{"compound": "RbTiSn2Cl8", "space_group": "P-1", "method": "r²SCAN+U+rVV10", "me* [m₀]": 21.00}
{"compound": "monoclinic barium zirconium sulfide Ba2ZrS4", "space_group": "P2_1/m", "method": "r²SCAN+rVV10", "heat of formation [eV/atom]": -2.1}
{"compound": "Ac4N2Te2S", "space_group": "C2/m", "method": "r²SCAN+rVV10", "number of 6d electrons per actinium atom in filled states": 1.6, "occupied Ac 6d band centre relative to the VBM [eV]": -2.42, "number of 5f electrons per actinium atom in filled states": 0.5, "occupied Ac 5f band centre relative to the VBM [eV]": -2.10, "number of 2p electrons per nitrogen atom in filled states": 3.8, "occupied N 2p band centre relative to the VBM [eV]": -1.04}
{"compound": "cubic sodium neptunium fluoride NaNpF6", "space_group": "Fm-3m", "method": "r2SCAN", "size of the spin moment per neptunium atom with spin-orbit interaction included [Bohr magnetons]": 1.65, "total ms (with SOC) [μB per formula unit]": 1.88}
{"compound": "trigonal ordered CsGdSe0.5S1.5", "space_group": "P3m1", "method": "r²SCAN+rVV10", "mh (∥ ab) [m₀]": 0.75}
{"compound": "trigonal Hf2NiCu3In2 intermetallic", "space_group": "P3m1", "method": "r2SCAN", "N_5d(EF) of Hf in states/(eV·Hf atom)": 0.64, "N_3d(EF) of Ni in states/(eV·Ni atom)": 0.41, "N_3d(EF) of Cu in states/(eV·Cu atom)": 0.087, "N_5s(EF) of In in states/(eV·In atom)": 0.011, "N_5p(EF) of In in states/(eV·In atom)": 0.26}
{"compound": "monoclinic Ba6SbI3Br2", "space_group": "C2/m", "method": "r²SCAN+rVV10", "density of electronic states at εF [per eV per atom]": 0.53}
{"compound": "orthorhombic CaMg4Cu2 intermetallic", "space_group": "Cmmm", "method": "r2SCAN", "density of electronic states at εF [per eV per atom]": 0.43}
{"compound": "LiBi2Cl7", "space_group": "P-1", "method": "r²SCAN+rVV10", "EFG Vzz (Li) [×10²¹ V/m²]": -0.073, "asymmetry parameter of the electric field gradient at Li": 0.40, "absolute value of eQV_zz/h at the lithium nucleus [MHz]": 0.071, "highest ν_NQR(Li) [MHz]": 0.036}
{"compound": "tetragonal Ti4LaSr2NaO12", "space_group": "P-42m", "method": "r2SCAN", "calculated band gap [eV]": 2.3}
{"compound": "monoclinic Ca2LaNi4In2 intermetallic", "space_group": "C2/m", "method": "r2SCAN", "closest Ni–Ni contact distance [Å]": 2.49, "shortest Ni–In distance [Å]": 2.59, "shortest La–Ni distance [Å]": 2.74, "shortest Ca–Ni distance [Å]": 2.96}
{"compound": "tetragonal ordered Hg0.5Zn0.5S", "space_group": "I-42d", "method": "r²SCAN shifted to the HSE06 gap", "index of refraction at 589 nm for light polarized perpendicular to the c-axis": 2.81, "c-axis refractive index at 589 nm": 2.72}
{"compound": "Ba2Ag2TeSF2", "space_group": "P4mm", "method": "r2SCAN", "number of 5p electrons per tellurium atom in filled states": 5.1, "occupied Te 5p band centre relative to the VBM [eV]": -2.05, "number of 3p electrons per sulfur atom in filled states": 5.2, "occupied S 3p band centre relative to the VBM [eV]": -2.44, "number of 2p electrons per fluorine atom in filled states": 5.7, "occupied F 2p band centre relative to the VBM [eV]": -5.20}
{"compound": "triclinic yttrium magnesium manganese oxide Y4MgMn3O12", "space_group": "P-1", "method": "r²SCAN+U", "effective density of states at the valence band edge at 300 K [cm^-3]": 3.4e+19, "E(VB) − E(VB−1) in the spin channel of the valence-band maximum [eV]": 0.15, "energy separation between the spin-up and spin-down valence-band maxima [eV]": 1.87}
{"compound": "TlPdTeO6", "space_group": "P-31c", "method": "r2SCAN", "imaginary dielectric function ε2 (interband only) at 0.5 eV": 5.7, "imaginary dielectric function ε2 (interband only) at 0.75 eV": 11, "imaginary dielectric function ε2 (interband only) at 1 eV": 8.1, "imaginary dielectric function ε2 (interband only) at 1.25 eV": 7.6, "imaginary dielectric function ε2 (interband only) at 1.5 eV": 2.4, "imaginary dielectric function ε2 (interband only) at 2 eV": 2.9}
{"compound": "monoclinic zinc indium fluoride ZnInF5", "space_group": "C2/c", "method": "r2SCAN", "absolute value of eQV_zz/h at the indium nucleus [MHz]": 211, "highest ν_NQR(In) [MHz]": 34.7}
{"compound": "orthorhombic sodium bismuth chromium fluoride Na2BiCrF8", "space_group": "Cmmm", "method": "r²SCAN+U shifted to the HSE06 gap", "lowest photon energy with direct absorption coefficient α_dir ≥ 1 μm⁻¹ [eV]": 5.21, "calculated E_onset − Eg [eV]": 0.72, "lowest photon energy with direct absorption coefficient α_dir ≥ 10 μm⁻¹ [eV]": 6.98, "α_dir(589 nm) [per μm]": 0.00, "limiting efficiency of a 0.5-micrometre-thick solar cell based on the direct absorption spectrum [%]": 0.0}
{"compound": "tetragonal LaMgRhSn2 intermetallic", "space_group": "P4/nmm", "method": "r2SCAN", "heat of formation [eV/atom]": -0.7}
{"compound": "defect chalcopyrite Al2HgSe4", "method": "GW (G₀W₀@r²SCAN)", "calculated smallest direct band-gap energy Eg,dir [eV]": 2.88, "quasiparticle weight at the valence band maximum": 0.77, "QP weight at the CBM": 0.80, "bandgap calculated with spin–orbit coupling (SOC) [eV]": 2.77, "calculated SOC-corrected minimum direct gap [eV]": 2.77}
{"compound": "NaMo6Br13", "space_group": "P-1", "method": "r²SCAN+U+rVV10 shifted to the HSE06 gap", "n(589 nm) at 34° from c": 2.65, "refractive index at 589 nm for light polarized at 19° to b": 2.66, "589 nm refractive index along an indicatrix axis inclined at 53° to a": 2.71}
{"compound": "RbCu2TaTe4", "space_group": "Ama2", "method": "r²SCAN+rVV10", "average Bader volume per Rb atom [Å3]": 30.2, "average Bader volume per Cu atom [Å3]": 15.9, "average Bader volume per Ta atom [Å3]": 17.2, "average Bader volume per Te atom [Å3]": 41.9}
{"compound": "Ag2HgMnCl6", "space_group": "R3", "method": "HSE06", "size of the largest magnetic moment inside any manganese atomic sphere [Bohr magnetons]": 4.45}
{"compound": "triclinic ruthenium tungsten selenide RuW2Se4", "space_group": "P-1", "method": "HSE06", "calculated band gap [eV]": 1.1}
{"compound": "CsTlO2", "space_group": "R-3m", "method": "r2SCAN", "average Bader volume per Cs atom [Å3]": 27.9, "average Bader volume per Tl atom [Å3]": 17.1, "average Bader volume per O atom [Å3]": 14.1}